{"compound": "double perovskite AlO6SbSr2", "method": "DFT-HSE06", "calculated band gap [eV]": 4.13}
{"compound": "rhombohedral Be3Te4Zn", "space_group": "R3m", "method": "r2SCAN+rVV10", "net magnetic moment [μB per atom]": 0.00}
{"compound": "cubic Mo4N6Pt15Ti13(111) slab", "space_group": "Pm-3m", "method": "DFT-r2SCAN", "surface energy [J/m²]": 2.13}
{"compound": "trigonal Au5Bi6ReSb6(10-12) slab", "space_group": "P-3", "method": "DFT-r2SCAN", "surface energy [J/m²]": 0.52}
{"compound": "orthorhombic BeCdTe2", "space_group": "Pna2_1", "system": "carriers: holes", "method": "DFT-HSE06", "hole mass in HSE06, in the lightest direction [mₑ]": 0.33, "hole mass in HSE06, in the heaviest direction [mₑ]": 1.00, "assured density-of-states mass of the holes in HSE06 [mₑ]": 0.45, "complexity factor of the holes in HSE06": 0.9, "assured complexity factor of the holes in HSE06": 0.9, "least vertical distance from the holes' band to the next, near its edge, in HSE06 [eV]": 0.06}
{"compound": "orthorhombic Ge3Si5Zr4(302) slab", "space_group": "Amm2", "method": "DFT-r2SCAN", "surface energy [J/m²]": 1.37}
{"compound": "Cs2LiSbBr6", "space_group": "Fm-3m", "method": "DFT-HSE06", "calculated least direct gap [eV]": 3.46, "calculated band gap with spin-orbit coupling [eV]": 2.91}
{"compound": "trigonal CHgTa2", "space_group": "P-3m1", "method": "DFT-PBEsol", "volume [Å³ per atom]": 15.2}
{"compound": "orthorhombic LiNiO4V", "space_group": "Imma", "system": "elements: metals", "method": "r2SCAN+U", "energy of the cheapest swap of two unlike atoms [eV]": 0.14}
{"compound": "MgV2B6", "space_group": "R-3m", "method": "DFT-r2SCAN", "density [g/cm³]": 4.34, "energy above competing phases [meV/atom]": -21, "cohesive energy [eV/atom]": 5.95, "states at Fermi level [per eV per atom]": 0.11}
{"compound": "RhAsSe", "space_group": "P213", "method": "r2SCAN+rVV10", "formation energy [eV per atom]": -0.68}
{"compound": "VNi12CuZn2", "space_group": "P4/mmm", "method": "DFT-r2SCAN", "net magnetic moment [μB per atom]": 0.27}
{"compound": "hexagonal B3Ba5BrO9", "space_group": "P6_3", "method": "r2SCAN+rVV10", "density [g/cm³]": 4.81, "energy above competing phases [meV/atom]": 83, "cohesive energy [eV/atom]": 6.14}
{"compound": "rhombohedral Ir2La4Te", "space_group": "R-3m", "method": "r2SCAN+rVV10", "volume [Å³ per atom]": 31.3}
{"compound": "rhombohedral Cu2MgMn2Ni2Sb5Sc2", "space_group": "R3m", "method": "DFT-r2SCAN", "density [g/cm³]": 6.49, "energy above competing phases [meV/atom]": 34, "cohesive energy [eV/atom]": 3.81, "states at Fermi level [per eV per atom]": 0.17}
{"compound": "trigonal Si6Ti11V", "space_group": "P-31m", "method": "DFT-r2SCAN", "shear modulus [GPa]": 89, "Young's modulus [GPa]": 223}